Relaxed structures from a DFT study of MoO(OH)Br2 adsorbed on Mo/Si-terminated tetragonal MoSi2(110)

They can include metastable forms and reference structures, such as a clean host or a free molecule. Learned potentials proposed many of the starting structures, and made any amorphous part.

A slab (Br2HMo29O2Si56), relaxed in rev-vdW-DF2 with the first 42 atoms held:
90
Lattice="12.0174 0 0 -6.0044 10.4182 0 0 0 22.5" pbc="T T F"
Si 10.746 0.245 6
Mo 8.155 0.744 6
Si 5.564 1.243 6
Si 3.021 1.733 6
Mo 0.43 2.232 6
Si 9.857 2.732 6
Si 7.314 3.222 6
Mo 4.723 3.721 6
Si 2.132 4.22 6
Si -0.411 4.71 6
Mo -3.002 5.209 6
Si 6.424 5.708 6
Si 3.881 6.198 6
Mo 1.29 6.697 6
Si -1.301 7.197 6
Si -3.844 7.686 6
Mo 5.583 8.186 6
Si 2.992 8.685 6
Si 0.449 9.175 6
Mo -2.142 9.674 6
Si -4.733 10.173 6
Mo 0 0 8.274
Si 9.426 0.499 8.274
Si 6.884 0.989 8.274
Mo 4.293 1.488 8.274
Si 1.702 1.988 8.274
Si -0.841 2.477 8.274
Mo 8.585 2.977 8.274
Si 5.994 3.476 8.274
Si 3.451 3.966 8.274
Mo 0.86 4.465 8.274
Si -1.731 4.964 8.274
Si 7.744 5.454 8.274
Mo 5.153 5.953 8.274
Si 2.562 6.452 8.274
Si 0.019 6.942 8.274
Mo -2.572 7.441 8.274
Si 6.854 7.941 8.274
Si 4.312 8.431 8.274
Mo 1.721 8.93 8.274
Si -0.871 9.429 8.274
Si -3.413 9.919 8.274
Mo 8.158 0.755 10.526
Mo 0.433 2.24 10.52
Mo 4.722 3.729 10.524
Si -0.386 4.707 10.53
Mo -3.002 5.211 10.538
Si 6.399 5.714 10.528
Mo 1.29 6.69 10.525
Mo 5.579 8.178 10.522
Mo -2.145 9.662 10.523
Si 10.743 0.24 10.566
Si 5.565 1.241 10.567
Si 3.02 1.733 10.569
Si 9.855 2.718 10.571
Si 7.313 3.207 10.582
Si 2.15 4.215 10.58
Si 3.863 6.204 10.584
Si -1.297 7.209 10.575
Si -3.84 7.7 10.576
Si 2.993 8.685 10.569
Si 0.447 9.178 10.567
Si -4.729 10.178 10.567
Mo 0 -0.001 12.708
Mo 4.288 1.48 12.711
Mo 0.823 4.468 12.736
Si -1.678 4.92 12.703
Si 7.679 5.438 12.694
Mo 5.191 5.948 12.74
Mo 1.72 8.938 12.709
Si 9.401 0.474 12.834
Si 6.917 0.964 12.834
Si 1.679 1.994 12.846
Si -0.808 2.435 12.8
Mo 8.583 3.009 12.842
Si 5.931 3.44 12.806
Si 0.082 6.972 12.81
Si 6.812 7.989 12.799
Si -0.908 9.452 12.836
Si -3.384 9.921 12.838
Si 3.473 3.968 12.864
Si 2.538 6.456 12.877
Mo -2.583 7.403 12.871
Si 4.329 8.418 12.853
Mo -2.967 5.287 14.799
O -2.706 7.089 14.923
O 8.577 3.259 15.017
Br -0.487 4.697 15.361
Br 6.481 5.671 15.371
H 7.869 2.898 15.576

A slab (Br2HMo29O2Si56), relaxed in rev-vdW-DF2 with the first 42 atoms held:
90
Lattice="12.0174 0 0 -6.0044 10.4182 0 0 0 22.5" pbc="T T F"
Si 10.746 0.245 6
Mo 8.155 0.744 6
Si 5.564 1.243 6
Si 3.021 1.733 6
Mo 0.43 2.232 6
Si 9.857 2.732 6
Si 7.314 3.222 6
Mo 4.723 3.721 6
Si 2.132 4.22 6
Si -0.411 4.71 6
Mo -3.002 5.209 6
Si 6.424 5.708 6
Si 3.881 6.198 6
Mo 1.29 6.697 6
Si -1.301 7.197 6
Si -3.844 7.686 6
Mo 5.583 8.186 6
Si 2.992 8.685 6
Si 0.449 9.175 6
Mo -2.142 9.674 6
Si -4.733 10.173 6
Mo 0 0 8.274
Si 9.426 0.499 8.274
Si 6.884 0.989 8.274
Mo 4.293 1.488 8.274
Si 1.702 1.988 8.274
Si -0.841 2.477 8.274
Mo 8.585 2.977 8.274
Si 5.994 3.476 8.274
Si 3.451 3.966 8.274
Mo 0.86 4.465 8.274
Si -1.731 4.964 8.274
Si 7.744 5.454 8.274
Mo 5.153 5.953 8.274
Si 2.562 6.452 8.274
Si 0.019 6.942 8.274
Mo -2.572 7.441 8.274
Si 6.854 7.941 8.274
Si 4.312 8.431 8.274
Mo 1.721 8.93 8.274
Si -0.871 9.429 8.274
Si -3.413 9.919 8.274
Si 10.733 0.252 10.55
Mo 8.146 0.756 10.508
Mo 0.416 2.243 10.519
Mo 4.739 3.724 10.55
Si 2.099 4.235 10.511
Mo -2.996 5.215 10.509
Mo 5.587 8.183 10.518
Mo -2.142 9.669 10.508
Si 5.576 1.236 10.578
Si 3.01 1.691 10.558
Si 9.848 2.733 10.563
Si 7.314 3.235 10.557
Si -0.418 4.711 10.599
Si 6.43 5.714 10.576
Mo 1.297 6.682 10.559
Si -1.288 7.195 10.557
Si -3.85 7.691 10.565
Si 2.985 8.692 10.556
Si 0.45 9.178 10.563
Si -4.741 10.166 10.556
Si 3.885 6.204 10.656
Si 3.289 3.746 12.553
Mo 4.256 1.416 12.748
Mo 8.558 3.009 12.707
Mo -2.553 7.447 12.694
Mo 1.726 8.956 12.721
Mo 5.979 10.413 12.696
Si 9.393 0.532 12.809
Si 6.894 0.973 12.848
Si 1.616 1.888 12.833
Si -0.863 2.47 12.817
Mo 0.871 4.392 12.826
Si -1.756 4.967 12.825
Si 7.794 5.488 12.785
Si 0.007 6.97 12.847
Si 6.843 7.984 12.846
Si 4.306 8.483 12.765
Si -0.884 9.42 12.807
Si -3.421 9.871 12.805
Si 6.018 3.352 12.95
Mo 5.175 6.032 12.871
Si 2.506 6.55 12.991
O 5.453 4.389 14.193
Mo 3.43 4.837 14.605
O 4.614 6.479 14.971
H 4.184 7.333 15.173
Br 3.606 2.204 15.347
Br 0.973 4.78 15.484

A slab (Br2HMo29O2Si56), relaxed in rev-vdW-DF2 with the first 42 atoms held:
90
Lattice="12.0174 0 0 -6.0044 10.4182 0 0 0 22.5" pbc="T T F"
Si 10.746 0.245 6
Mo 8.155 0.744 6
Si 5.564 1.243 6
Si 3.021 1.733 6
Mo 0.43 2.232 6
Si 9.857 2.732 6
Si 7.314 3.222 6
Mo 4.723 3.721 6
Si 2.132 4.22 6
Si -0.411 4.71 6
Mo -3.002 5.209 6
Si 6.424 5.708 6
Si 3.881 6.198 6
Mo 1.29 6.697 6
Si -1.301 7.197 6
Si -3.844 7.686 6
Mo 5.583 8.186 6
Si 2.992 8.685 6
Si 0.449 9.175 6
Mo -2.142 9.674 6
Si -4.733 10.173 6
Mo 0 0 8.274
Si 9.426 0.499 8.274
Si 6.884 0.989 8.274
Mo 4.293 1.488 8.274
Si 1.702 1.988 8.274
Si -0.841 2.477 8.274
Mo 8.585 2.977 8.274
Si 5.994 3.476 8.274
Si 3.451 3.966 8.274
Mo 0.86 4.465 8.274
Si -1.731 4.964 8.274
Si 7.744 5.454 8.274
Mo 5.153 5.953 8.274
Si 2.562 6.452 8.274
Si 0.019 6.942 8.274
Mo -2.572 7.441 8.274
Si 6.854 7.941 8.274
Si 4.312 8.431 8.274
Mo 1.721 8.93 8.274
Si -0.871 9.429 8.274
Si -3.413 9.919 8.274
Mo 8.149 0.738 10.514
Mo 0.43 2.219 10.521
Mo 4.727 3.73 10.521
Mo -3 5.21 10.514
Mo 1.288 6.708 10.524
Si -3.825 7.685 10.541
Mo -2.144 9.675 10.516
Si 10.752 0.247 10.576
Si 5.566 1.246 10.568
Si 3.018 1.733 10.568
Si 9.862 2.732 10.563
Si 7.312 3.222 10.566
Si 2.133 4.217 10.559
Si -0.411 4.708 10.564
Si 6.43 5.701 10.59
Si 3.881 6.193 10.587
Si -1.289 7.193 10.573
Mo 5.59 8.184 10.553
Si 2.973 8.689 10.55
Si 0.429 9.182 10.576
Si -4.724 10.175 10.585
Mo 4.297 1.51 12.712
Mo 8.592 2.972 12.708
Mo 0.861 4.445 12.706
Mo -2.562 7.443 12.708
Si 4.244 8.418 12.742
Si 9.378 0.538 12.779
Si 6.907 0.992 12.84
Si 1.668 1.998 12.834
Si -0.812 2.487 12.812
Si 5.979 3.464 12.821
Si 3.472 3.931 12.799
Si -1.745 4.967 12.826
Si 7.8 5.43 12.834
Mo 5.152 5.98 12.83
Si 2.494 6.436 12.82
Si 6.94 7.918 12.771
Mo 1.741 8.932 12.75
Si -0.892 9.446 12.847
Si -3.344 9.923 12.847
Mo 5.977 10.385 12.836
Si 0.053 6.931 12.858
Mo 5.77 8.303 14.9
O 5.811 10.355 14.982
H 11.016 0.324 15.387
O 7.382 8.028 15.444
Br 2.954 8.875 15.37
Br 4.994 5.899 15.455

A slab (Br2HMo29O2Si56), relaxed in rev-vdW-DF2 with the first 42 atoms held:
90
Lattice="12.0174 0 0 -6.0044 10.4182 0 0 0 22.5" pbc="T T F"
Si 10.746 0.245 6
Mo 8.155 0.744 6
Si 5.564 1.243 6
Si 3.021 1.733 6
Mo 0.43 2.232 6
Si 9.857 2.732 6
Si 7.314 3.222 6
Mo 4.723 3.721 6
Si 2.132 4.22 6
Si -0.411 4.71 6
Mo -3.002 5.209 6
Si 6.424 5.708 6
Si 3.881 6.198 6
Mo 1.29 6.697 6
Si -1.301 7.197 6
Si -3.844 7.686 6
Mo 5.583 8.186 6
Si 2.992 8.685 6
Si 0.449 9.175 6
Mo -2.142 9.674 6
Si -4.733 10.173 6
Mo 0 0 8.274
Si 9.426 0.499 8.274
Si 6.884 0.989 8.274
Mo 4.293 1.488 8.274
Si 1.702 1.988 8.274
Si -0.841 2.477 8.274
Mo 8.585 2.977 8.274
Si 5.994 3.476 8.274
Si 3.451 3.966 8.274
Mo 0.86 4.465 8.274
Si -1.731 4.964 8.274
Si 7.744 5.454 8.274
Mo 5.153 5.953 8.274
Si 2.562 6.452 8.274
Si 0.019 6.942 8.274
Mo -2.572 7.441 8.274
Si 6.854 7.941 8.274
Si 4.312 8.431 8.274
Mo 1.721 8.93 8.274
Si -0.871 9.429 8.274
Si -3.413 9.919 8.274
Mo 8.158 0.769 10.534
Mo 0.435 2.25 10.535
Si 9.839 2.737 10.535
Mo 4.726 3.72 10.523
Si -0.393 4.707 10.543
Mo 9.009 5.194 10.525
Mo 1.288 6.675 10.533
Mo 5.585 8.186 10.524
Mo -2.145 9.673 10.525
Si 10.746 0.225 10.566
Si 5.57 1.242 10.568
Si 3.028 1.731 10.561
Si 7.311 3.227 10.59
Si 2.141 4.215 10.585
Si 6.416 5.71 10.559
Si 3.875 6.203 10.57
Si -1.303 7.216 10.566
Si -3.854 7.694 10.573
Si 2.988 8.682 10.564
Si 0.451 9.179 10.563
Si -4.723 10.166 10.575
Mo -0.004 0.007 12.742
Mo 4.3 1.495 12.711
Si -0.917 2.361 12.682
Si -1.702 5.051 12.678
Mo 5.142 5.947 12.712
Mo -2.571 7.425 12.744
Mo 1.718 8.929 12.71
Si 9.385 0.445 12.821
Si 6.903 0.977 12.839
Si 1.756 1.966 12.805
Mo 8.62 2.994 12.847
Si 5.961 3.472 12.84
Si 3.477 3.974 12.829
Si 7.693 5.467 12.793
Si 2.526 6.455 12.848
Si 0.048 7.008 12.813
Si 6.826 7.934 12.848
Si 4.335 8.418 12.833
Si -0.905 9.442 12.838
Mo 0.819 4.464 12.862
Si -3.391 9.922 12.851
Mo -1.202 3.72 14.751
O 0.496 4.357 14.913
O 8.831 3.114 15.003
Br -0.447 1.273 15.321
Br -2.13 6.146 15.345
H 8.168 3.551 15.562

A slab (Br2HMo29O2Si56), relaxed in rev-vdW-DF2 with the first 42 atoms held:
90
Lattice="12.0174 0 0 -6.0044 10.4182 0 0 0 22.5" pbc="T T F"
Si 10.746 0.245 6
Mo 8.155 0.744 6
Si 5.564 1.243 6
Si 3.021 1.733 6
Mo 0.43 2.232 6
Si 9.857 2.732 6
Si 7.314 3.222 6
Mo 4.723 3.721 6
Si 2.132 4.22 6
Si -0.411 4.71 6
Mo -3.002 5.209 6
Si 6.424 5.708 6
Si 3.881 6.198 6
Mo 1.29 6.697 6
Si -1.301 7.197 6
Si -3.844 7.686 6
Mo 5.583 8.186 6
Si 2.992 8.685 6
Si 0.449 9.175 6
Mo -2.142 9.674 6
Si -4.733 10.173 6
Mo 0 0 8.274
Si 9.426 0.499 8.274
Si 6.884 0.989 8.274
Mo 4.293 1.488 8.274
Si 1.702 1.988 8.274
Si -0.841 2.477 8.274
Mo 8.585 2.977 8.274
Si 5.994 3.476 8.274
Si 3.451 3.966 8.274
Mo 0.86 4.465 8.274
Si -1.731 4.964 8.274
Si 7.744 5.454 8.274
Mo 5.153 5.953 8.274
Si 2.562 6.452 8.274
Si 0.019 6.942 8.274
Mo -2.572 7.441 8.274
Si 6.854 7.941 8.274
Si 4.312 8.431 8.274
Mo 1.721 8.93 8.274
Si -0.871 9.429 8.274
Si -3.413 9.919 8.274
Mo 8.15 0.736 10.524
Mo 0.428 2.22 10.518
Mo 4.723 3.743 10.539
Mo 9.01 5.212 10.51
Si -3.834 7.682 10.545
Mo 5.582 8.175 10.519
Mo -2.14 9.666 10.521
Si 10.751 0.258 10.563
Si 5.563 1.244 10.563
Si 3.023 1.73 10.564
Si 9.857 2.736 10.567
Si 7.307 3.223 10.566
Si 2.131 4.207 10.562
Si -0.419 4.701 10.556
Si 6.418 5.712 10.573
Si 3.873 6.206 10.589
Mo 1.295 6.713 10.556
Si -1.291 7.193 10.577
Si 2.978 8.689 10.552
Si 0.449 9.171 10.595
Si -4.722 10.178 10.569
Mo 4.303 1.481 12.711
Mo 8.571 2.978 12.712
Mo 0.842 4.431 12.697
Mo -2.578 7.428 12.71
Si 6.913 7.95 12.744
Si 4.304 8.525 12.695
Mo 6.009 10.413 12.746
Si 9.42 0.567 12.801
Si 6.889 0.989 12.806
Si 1.685 1.984 12.817
Si -0.822 2.462 12.831
Si 5.972 3.479 12.835
Si -1.752 4.96 12.812
Si 7.766 5.44 12.804
Mo 5.152 6.002 12.848
Si 2.497 6.324 12.842
Mo 1.759 8.949 12.834
Si -0.9 9.428 12.836
Si -3.387 9.92 12.829
Si 3.459 3.906 12.856
Si 0.002 6.892 12.873
Mo 3.46 7.237 14.902
O 5.241 6.215 14.98
Br 5.346 9.42 15.326
H 5.98 6.718 15.368
Br 1.754 9.093 15.467
O 2.515 6.018 15.643
